Computed values

With DFT-r2SCAN, we obtain for tetragonal LaCuOS in P4/nmm, no. 129 a total magnetic moment per atom of 0.00 μB per atom. With r2SCAN+U, we obtain for clinopyroxene CaMnGe2O6 a total magnetic moment per atom of 0.00 μB per atom. Calculations on hexagonal MgNi3Rh3P4 in P-6m2, no. 187 with DFT-PBEsol yield a total magnetic moment per atom of 0.00 μB per atom. Calculations on tetragonal BaTa4O6 in P4/mmm, no. 123 with DFT-r2SCAN yield a total magnetic moment per atom of 0.00 μB per atom. With DFT-HSE06, we obtain for trigonal Mg2ZnO3 in P-3m1, no. 164 a total magnetic moment per atom of 0.00 μB per atom. Calculations on monoclinic PdSi7O16 in C2, no. 5 with DFT-r2SCAN (remark: the magnetic order is undecided) yield a total magnetic moment per atom of 0.08 μB per atom. Calculations on orthorhombic Y3Cu9Al2 in Immm, no. 71 with r2SCAN+rVV10 yield a total magnetic moment per atom of 0.00 μB per atom. Calculations on monoclinic Ca2V3O8 in C2/m, no. 12 with DFT-HSE06 (remark: the magnetic order is undecided) yield a total magnetic moment per atom of 0.23 μB per atom. Calculations on monoclinic Hf2Cr2C3 in C2/m, no. 12 with r2SCAN+rVV10 yield a total magnetic moment per atom of 0.00 μB per atom. With r2SCAN+U, we obtain for monoclinic BaV3O8 in P21/m, no. 11 a total magnetic moment per atom of 0.00 μB per atom. Calculations on Mg2CdZnO4 in I-42m with DFT-r2SCAN yield a total magnetic moment per atom of 0.00 μB per atom. With DFT-r2SCAN, we obtain for HgCdTe2 in P-4m2 a total magnetic moment per atom of 0.00 μB per atom. Calculations on AgMo6S8 Chevrel phase with DFT-r2SCAN yield a total magnetic moment per atom of 0.00 μB per atom. With DFT-r2SCAN, we obtain for monoclinic K2SnSe3 in P21/c, no. 14 a total magnetic moment per atom of 0.00 μB per atom. With r2SCAN+rVV10, we obtain for tetragonal ordered BaZr0.75Ti0.25O3 in P4/mmm, no. 123 a total magnetic moment per atom of 0.00 μB per atom. Calculations on orthorhombic Ho2Au3Al4Si2 in Cmmm, no. 65 with DFT-r2SCAN (remark: 4f moments left out) yield a total magnetic moment per atom of 0.00 μB per atom. Calculations on Hf2Ni2Hg in Cmmm with DFT-r2SCAN yield a total magnetic moment per atom of 0.00 μB per atom. With DFT-r2SCAN, we obtain for orthorhombic Cs2GeTe4 in Pnma, no. 62 a total magnetic moment per atom of 0.00 μB per atom. Calculations on triclinic Ag16Hg7PdGe8O32 in P1, no. 1 with DFT-r2SCAN yield a total magnetic moment per atom of 0.00 μB per atom. Calculations on monoclinic V3WO4(PO4)4 in P2, no. 3 with r2SCAN+rVV10 (remark: the magnetic order is undecided) yield a total magnetic moment per atom of 0.04 μB per atom. Calculations on hexagonal Ta5Si3N in P63/mcm, no. 193 with DFT-PBEsol yield a total magnetic moment per atom of 0.00 μB per atom. Calculations on Hf2Ni3Al5 in Cmc21 with DFT-r2SCAN yield a total magnetic moment per atom of 0.00 μB per atom. Calculations on tetragonal BaSe3 in P-421m, no. 113 with r2SCAN+rVV10 yield a total magnetic moment per atom of 0.00 μB per atom. Calculations on cubic Sr7CdSn8F48 in Fm-3m, no. 225 with r2SCAN0 yield a total magnetic moment per atom of 0.00 μB per atom. Calculations on orthorhombic W3Be2B2 in Immm, no. 71 with DFT-r2SCAN yield a total magnetic moment per atom of 0.00 μB per atom. Calculations on cubic Cu2Si in Fm-3m, no. 225 with DFT-r2SCAN yield a total magnetic moment per atom of 0.00 μB per atom. Calculations on monoclinic Nb5C2 in C2/c, no. 15 with DFT (LDA) yield a total magnetic moment per atom of 0.00 μB per atom. With DFT-r2SCAN, we obtain for orthorhombic ErMoN2 in Pnma, no. 62 (remark: 4f moments left out) a total magnetic moment per atom of 0.00 μB per atom. With r2SCAN+U, we obtain for MnP2O7 in P63/m (remark: the magnetic order is undecided) a total magnetic moment per atom of 0.30 μB per atom. Calculations on rhombohedral MnBe2Si in R3m, no. 160 with DFT-PBEsol (remark: the magnetic order is undecided) yield a total magnetic moment per atom of 0.26 μB per atom. Calculations on monoclinic Ti7GeO16 in Pc, no. 7 with DFT-r2SCAN yield a total magnetic moment per atom of 0.00 μB per atom. Calculations on TeO3 in R-3c with DFT-HSE06 yield a total magnetic moment per atom of 0.00 μB per atom.